AgSn5Sb4 in I4/mmm, (100) surface plane, 12.0 Å thick film
functional: BEEF-vdW
work function: 4.63 eV

strontium digermanide in R-3m, point defect Sn_Ge (site 1 of 2), on 1 of 16 sublattice sites
functional: DFT-PBEsol
substitution energy: -0.03 eV

Sc6In2O in Fm-3m, point defect V_O⁰, 36 atoms per supercell
functional: DFT (LDA)
density of states within about 0.4 eV of the Fermi energy: 1.075 states/eV per atom

Ni2Ag2In5Bi in P3m1, (11-20) surface plane, 6.8 Å thick film
functional: HISS
work function: 4.27 eV

Ba2Pt8As in Cm, point defect K_Ba, on 1 of 6 sublattice sites
functional: HSEsol
density of states within about 0.4 eV of the Fermi energy: 0.376 states/eV per atom

Sc4O in Pm-3m, point defect V_Sc⁰ (14-fold site), O-rich case, periodic cell with 35 atoms
functional: r²SCAN+D3(BJ)-ATM
remark: doubtful: it includes the strain energy of another functional's geometry
E_f: 0.26 eV

Li2ScMnSe4 in P2/m, neutral Mn vacancy, 32-atom cell
functional: DFT-r2SCAN
average displacement of first-nearest-neighbor atoms away from the defect site: 0.209 Å
maximum host-atom displacement: 0.265 Å

Mg2Cd2S3Se in Cm, (010) surface, 10.3 Å film
functional: DFT (LDA)
theoretical energy band gap: 1.99 eV

Ca2LaSbO6 in P21/c, (001) surface plane, 4.1 Å thick film
functional: DFT-r2SCAN
E_vac − E_CBM: 1.72 eV

MgY2CoC in P4/mmm, Pd substituting for Co, 25% Pd
functional: DFT-r2SCAN
lattice constant a: 5.073 Å
lattice constant c: 3.742 Å
average nearest-neighbor distance at the 2-coordinate dopant site: 1.984 Å
change in average atomic volume: 2.164 %

Nb2FeB2 in P4/mbm
functional: HSE12s
theoretical energy band gap: 0.00 eV

TaW2Mo3 in P4/mmm, vanadium-for-Ta substitution, on 1 of 4 sublattice sites
functional: DFT-r2SCAN
substitution energy: 0.28 eV